DFT results

CF2 adsorbed on Si(111), with one CH3 on each top Si atom, coverage 0.87 per nm², reacted: C2H3F2 (with CH3 from the surface, on Si) by HSE06-D3//r2SCAN+rVV10 (remark: not checked against measurements; other products may be lower) => reactive adsorption energy from the gas (negative if exothermic) -2.10 eV
HfCp(NMe2)3 adsorbed on bare RuAl(110), coverage 1.00 per nm², reacted: split into HfC11H22N3 (on Al and Ru) and H (on Ru), 4 Hf-C and 1 C-H bonds opened by rev-vdW-DF2 (remark: the same calculation in r2SCAN+rVV10 missed its lab check; other products may be lower) => reactive adsorption energy from the gas (negative if exothermic) -2.84 eV
HfCl4 on fluorinated α-Al2O3(1-102), terminal F density 8.2 nm⁻², bridging F density 8.2 nm⁻², coverage 0.82 per nm², reacted: split into HfCl3 (on F) and Cl (on Al), 1 Hf-Cl bond opened by ωB97M-V//r2SCAN+rVV10 (remark: not checked against measurements; the surface is metastable, as it has a lower form; other products may be lower) => reactive adsorption energy from the gas (negative if exothermic) -2.11 eV
H2O2 on TiN(111) with surface NH groups at full coverage in the next nitrogen lattice positions, coverage 1.08 per nm², reacted: split into O (on Ti) and OH2 (unbound), 1 O-O and 1 O-H bonds opened and 1 O-H bond formed by rev-vdW-DF2 (remark: not checked against measurements; an idealized termination; other products may be lower) => reactive adsorption energy from the gas (negative if exothermic) -3.72 eV
HCOOH on θ = 0.5 ML O (threefold hollows, 2×1) on W(110), coverage 0.88 per nm², reacted: split into CH2O (on W) and O (on W), 1 C-O bond opened by vdW-DF2 (remark: not checked against measurements; other products may be lower) => reactive adsorption energy from the gas (negative if exothermic) -1.47 eV
AlMe3 adsorbed on GaN(0001), with three F for every four top Ga atoms, coverage 0.95 per nm², reacted: split into AlC2H6 (on F and Ga) and CH3 (on Ga), 1 Al-C bond opened by rev-vdW-DF2//r2SCAN+rVV10 (remark: not checked against measurements; the slab has an unscreened polarization field; counts from the monomer, though the vapour can be largely dimers; other products may be lower) => reactive adsorption energy from the gas (negative if exothermic) -4.21 eV
dicobalt hexacarbonyl tert-butylacetylene adsorbed on bare AlN(10-10), coverage 0.59 per nm², reacted: 2 of its C on 1 N, 4 of its O on 1 Al, 1 of its Co on 1 Al, rearranged, and in the adsorbate 1 C-C and 1 Co-C bonds formed by RPBE-D3//r2SCAN+rVV10 (remark: not checked against measurements; other products may be lower) => reactive adsorption energy from the gas (negative if exothermic) -5.08 eV
PH3 adsorbed on bare θ-TaN(0001), ending in Ta, coverage 1.12 per nm², reacted: split into PH (on Ta) and 2 × H (on Ta), 2 P-H bonds opened by vdW-DF2 (remark: the same calculation in r2SCAN+rVV10 missed its lab check; the surface is metastable, as it has a lower form; other products may be lower) => reactive adsorption energy from the gas (negative if exothermic) -4.32 eV
SiH4 on the clean rutile GeO2(110) surface, coverage 0.93 per nm², reacted: split into SiH3 (on O) and H (on Ge), 1 Si-H bond opened by ωB97M-V//r2SCAN+rVV10 (remark: not checked against measurements; depends on the slab's thickness; other products may be lower) => reactive adsorption energy from the gas (negative if exothermic) -2.02 eV
BuSH adsorbed on hydroxylated monoclinic ZrO2(-111), with 4.5 bridging OH per nm², coverage 0.75 per nm², reacted: split into C4H9S (on Zr) and H (on O), 1 S-H bond opened by RPBE-D3//r2SCAN+rVV10 (remark: not checked against measurements; other products may be lower) => reactive adsorption energy from the gas (negative if exothermic) -1.15 eV
SiH2Cl2 adsorption on fluorinated β-Ga2O3(010) (2.9 F_t and 8.7 F_br per nm²), coverage 0.73 per nm², reacted: split into SiH2FCl (with F from the surface, unbound) and Cl (on Ga), 1 Si-Cl bond opened by RPBE-D3//r2SCAN+rVV10 (remark: not checked against measurements; the surface is metastable, as it has a lower form; other products may be lower) => reactive adsorption energy from the gas (negative if exothermic) -0.74 eV
EtSH adsorbed on hydroxylated bixbyite In2O3(111), with 3.4 bridging OH per nm², coverage 0.56 per nm², reacted: split into C2H5S (on In) and H (on O), 1 S-H bond opened by rev-vdW-DF2//r2SCAN+rVV10 (remark: not checked against measurements; other products may be lower) => reactive adsorption energy from the gas (negative if exothermic) -1.16 eV
EtCOOH adsorbed on Ir(111), with a quarter layer of O in fcc hollows (2×2), coverage 0.98 per nm², reacted: split into C3H5O (on Ir and O) and OH (on Ir), 1 C-O bond opened by r2SCAN+rVV10 (remark: not checked against measurements; other products may be lower) => reactive adsorption energy from the gas (negative if exothermic) -1.53 eV
hydroxylated wurtzite ZnO(0001) (5.6 bridging OH per nm²) with adsorbed BCl3, coverage 0.92 per nm², reacted: split into BCl (on O) and 2 × Cl (on Zn), 2 B-Cl bonds opened by RPBE-D3//r2SCAN+rVV10 (remark: not checked against measurements; the slab has an unscreened polarization field; other products may be lower) => reactive adsorption energy from the gas (negative if exothermic) -4.84 eV
PCl3(ads) on clean Ru(0001), coverage 0.99 per nm², reacted: split into P (on Ru) and 3 × Cl (on Ru), 3 P-Cl bonds opened by rev-vdW-DF2 (remark: the same calculation in r2SCAN+rVV10 missed its lab check; other products may be lower) => reactive adsorption energy from the gas (negative if exothermic) -6.89 eV
HF adsorbed on fluorinated bixbyite Y2O3(111), with 3.1 bridging F per nm², coverage 0.52 per nm², reacted: split into F (on Y) and H (on O), 1 F-H bond opened by rev-vdW-DF2//r2SCAN+rVV10 (remark: not checked against measurements; other products may be lower) => reactive adsorption energy from the gas (negative if exothermic) -2.18 eV
CdMe2 adsorbed on bare Cu(111), coverage 1.14 per nm², reacted: split into CdCH3 (on Cu) and CH3 (on Cu), 1 Cd-C bond opened by vdW-DF2 (remark: the same calculation in r2SCAN+rVV10 missed its lab check; other products may be lower) => reactive adsorption energy from the gas (negative if exothermic) -0.64 eV
adsorbed methanol on the bare (110) surface of tantalum, coverage 0.81 per nm², reacted: split into CH3O (on Ta) and H (on Ta), 1 O-H bond opened by rev-vdW-DF2 (remark: the same calculation in r2SCAN+rVV10 missed its lab check; other products may be lower) => reactive adsorption energy from the gas (negative if exothermic) -3.28 eV
Hf(NEtMe)4 adsorbed on α-quartz SiO2(0001) with 9.7 geminal silanols per nm², coverage 0.70 per nm², reacted: HfC12H33N4 (with H from the surface, on O), 1 C-H bond opened and 1 N-H bond formed by ωB97M-V//r2SCAN+rVV10 (remark: the same calculation in r2SCAN+rVV10 missed its lab check; other products may be lower) => reactive adsorption energy from the gas (negative if exothermic) -2.13 eV
O2 precursor or reactant on an unpassivated β-Si3N4(0001) surface, coverage 0.67 per nm², reacted: split into O (on N and Si) and O (on Si), 1 O-O bond opened by RPBE-D3//r2SCAN+rVV10 (remark: not checked against measurements; the surface is metastable, as it has a lower form; other products may be lower) => reactive adsorption energy from the gas (negative if exothermic) -2.14 eV
H2O/anatase-TiO2(001), clean surface, coverage 0.78 per nm², reacted: split into OH (on Ti) and H (on O), 1 O-H bond opened by RPBE-D3//r2SCAN+rVV10 (remark: not checked against measurements; the real surface's reconstruction is left out) => reactive adsorption energy from the gas (negative if exothermic) -1.75 eV
BuPO3H2 adsorbed on hydroxylated monoclinic HfO2(-111), with 2.3 terminal OH and 2.3 bridging OH per nm², coverage 0.76 per nm², reacted: split into C4H10PO3 (on Hf) and H (on O), 1 O-H bond opened by RPBE-D3//r2SCAN+rVV10 (remark: not checked against measurements; other products may be lower) => reactive adsorption energy from the gas (negative if exothermic) -3.00 eV
F2/NiAl(110), clean surface, coverage 1.08 per nm², reacted: split into 2 × F (on Al), 1 F-F bond opened by r2SCAN+rVV10 (remark: this method missed its lab check) => reactive adsorption energy from the gas (negative if exothermic) -7.71 eV
TiCl4/IrO2(110), clean surface, coverage 0.83 per nm², reacted: split into TiCl3 (on Ir and O) and Cl (on Ir), 1 Ti-Cl bond opened by vdW-DF2 (remark: the same calculation in r2SCAN+rVV10 missed its lab check; the thin slab distorts; other products may be lower) => reactive adsorption energy from the gas (negative if exothermic) -3.86 eV
SiH2Cl2/GaAs(110), clean surface, coverage 0.74 per nm², reacted: split into SiH2Cl (on As) and Cl (on Ga), 1 Si-Cl bond opened by ωB97M-V//r2SCAN+rVV10 (remark: the same calculation in r2SCAN+rVV10 missed its lab check; other products may be lower) => reactive adsorption energy from the gas (negative if exothermic) -1.20 eV
HBr adsorbed on Ge(100)-(2×1), with one OH and one H on each dimer, and every OH on the same side of the row, coverage 0.78 per nm², reacted: split into Br (unbound) and H (on O), 1 Br-H bond opened by r2SCAN+rVV10 (remark: not checked against measurements; other products may be lower) => reactive adsorption energy from the gas (negative if exothermic) -0.95 eV
GaEt3 adsorbed on bare Pt(111), coverage 0.94 per nm², reacted: split into GaC2H5 (on Pt) and 2 × C2H5 (on Pt), 2 Ga-C bonds opened by rev-vdW-DF2 (remark: the same calculation in r2SCAN+rVV10 missed its lab check; other products may be lower) => reactive adsorption energy from the gas (negative if exothermic) -3.98 eV
SiBr4 adsorbed on bare Rh(111), coverage 1.01 per nm², reacted: split into SiBr (on Rh) and 3 × Br (on Rh), 3 Br-Si bonds opened by rev-vdW-DF2 (remark: the same calculation in r2SCAN+rVV10 missed its lab check; other products may be lower) => reactive adsorption energy from the gas (negative if exothermic) -4.77 eV
SiBr4 adsorbed on bare CoSi2(111), ending in a Si-Co-Si trilayer, coverage 0.91 per nm², reacted: split into SiBr2 (on Co and Si) and 2 × Br (on Co and Si), 2 Br-Si bonds opened by r2SCAN+rVV10 (remark: not checked against measurements; other products may be lower) => reactive adsorption energy from the gas (negative if exothermic) -2.23 eV
trisilylamine adsorbed on bare Si0.5Ge0.5(100), with buckled dimers (p(2×2)), coverage 0.82 per nm², reacted: split into SiH3 (on Ge) and Si2NH6 (on Si), 1 Si-N bond opened by r2SCAN+rVV10 (remark: this method missed its lab check; one random arrangement of the alloy; other products may be lower) => reactive adsorption energy from the gas (negative if exothermic) -2.08 eV
AlEt3 adsorbed on hydroxylated rutile SnO2(110), with 4.7 terminal OH and 4.7 bridging OH per nm², coverage 0.78 per nm², reacted: split into AlC4H10 (on O) and C2H6O (with OH from the surface, unbound), 1 Al-C bond opened by r2SCAN+rVV10 (remark: not checked against measurements; electrons probably enter the slab's conduction band, so it's sensitive to the cell and method; depends on the slab's thickness; counts from the monomer, though the vapour can be largely dimers; other products may be lower) => reactive adsorption energy from the gas (negative if exothermic) -1.68 eV
HF adsorbed on tetragonal SrTiO3(001) with a hydroxylated SrO termination carrying 3.3 OH shared between two Sr atoms and 3.3 lattice OH per square nanometre, coverage 0.83 per nm², reacted: split into F (on Sr) and H (on O), 1 F-H bond opened by ωB97M-V//r2SCAN+rVV10 (remark: not checked against measurements; the real surface's reconstruction is left out; the surface is metastable, as it has a lower form) => reactive adsorption energy from the gas (negative if exothermic) -1.84 eV